Calculated properties

Y₃PdZn₂ (#123) by DFT-r2SCAN => 589 nm reflectivity 49.88 %, optical constant n at 589 nm 2.381, extinction coefficient k at 589 nm 2.751, optical constant n at 193 nm 1.270, extinction coefficient k at 193 nm 2.062
CaInSn₄ (#71) by DFT (LDA) => 589 nm reflectivity 75.56 %, optical constant n at 589 nm 2.095, extinction coefficient k at 589 nm 4.971, optical constant n at 193 nm 0.390, extinction coefficient k at 193 nm 1.992
NaCl-type zinc sulfide, -2.4% biaxial strain in the (001) plane by DFT-r2SCAN (remark: doubtful: the smearing may have much effect on the result) => 589 nm reflectivity 26.91 %, optical constant n at 589 nm 3.156, extinction coefficient k at 589 nm 0.002; vs experimental value: unstrained ZnS (cubic): refractive index 2.368 (wavelength not clearly stated)
FeNiHf₂O₆ (#146) by DFT-PBEsol => 589 nm reflectivity 15.46 %, optical constant n at 589 nm 2.296, optical constant n at 193 nm 2.277
NiPtAl₂ (#123), on the lattice of RhPtAl2 by DFT-r2SCAN => 589 nm reflectivity 55.95 %, optical constant n at 589 nm 2.274, extinction coefficient k at 589 nm 3.151, optical constant n at 193 nm 1.811, extinction coefficient k at 193 nm 1.903
CdPbAs₂ (#40), on the lattice of CdSnAs2 by DFT-PBEsol => 589 nm reflectivity 36.73 %, optical constant n at 589 nm 3.203, extinction coefficient k at 589 nm 1.608, optical constant n at 193 nm 1.009, extinction coefficient k at 193 nm 2.228
SrMg2Pd (Cmcm), on the lattice of SrMg2Cu by DFT-PBEsol => 589 nm reflectivity 66.01 %, optical constant n at 589 nm 1.426, extinction coefficient k at 589 nm 3.300, optical constant n at 193 nm 0.720, extinction coefficient k at 193 nm 1.091
GeMg4O5 (I4/mmm), at 20 GPa by DFT-PBEsol => 589 nm reflectivity 13.76 %, optical constant n at 193 nm 2.355, extinction coefficient k at 193 nm 0.529
Ru₂CoNiAl₄ (#123) by DFT-r2SCAN => 589 nm reflectivity 47.24 %, optical constant n at 589 nm 2.183, extinction coefficient k at 589 nm 2.534, optical constant n at 193 nm 2.296, extinction coefficient k at 193 nm 1.673
ordered HfFeIrIn₀.₅Ga₀.₅ (#115) by DFT-r2SCAN => 589 nm reflectivity 52.35 %, optical constant n at 589 nm 4.296, extinction coefficient k at 589 nm 2.832, optical constant n at 193 nm 1.916, extinction coefficient k at 193 nm 2.405
MoCuAl₂ (#123), -2.4% biaxial strain in the (100) plane by DFT-PBEsol => 589 nm reflectivity 47.72 %, optical constant n at 589 nm 3.257, extinction coefficient k at 589 nm 2.608, optical constant n at 193 nm 2.162, extinction coefficient k at 193 nm 2.617
SnPbSeTe (#47), at 2 GPa by DFT-r2SCAN => 589 nm reflectivity 62.41 %, optical constant n at 589 nm 5.480, extinction coefficient k at 589 nm 4.040, optical constant n at 193 nm 1.210, extinction coefficient k at 193 nm 1.405
Ba₄PbSeI₂ (#10), -4.5% biaxial strain in the (001) plane by DFT-PBEsol => 589 nm reflectivity 24.15 %, optical constant n at 589 nm 2.307, extinction coefficient k at 589 nm 1.109, optical constant n at 193 nm 1.617, extinction coefficient k at 193 nm 1.527
ordered ZnSe₀.₈Te₀.₂ (#139) by DFT-r2SCAN => 589 nm reflectivity 31.48 %, optical constant n at 589 nm 3.526, extinction coefficient k at 589 nm 0.317, optical constant n at 193 nm 1.300, extinction coefficient k at 193 nm 2.151
Cu₆Ga₂BiSb (#187) by DFT-r2SCAN => 589 nm reflectivity 76.26 %, optical constant n at 589 nm 1.864, extinction coefficient k at 589 nm 4.818, optical constant n at 193 nm 0.926, extinction coefficient k at 193 nm 2.162
La₂PdAs₂ (#194), at 0.5 GPa by DFT-r2SCAN => 589 nm reflectivity 36.41 %, optical constant n at 589 nm 3.115, extinction coefficient k at 589 nm 1.632, optical constant n at 193 nm 1.825, extinction coefficient k at 193 nm 2.150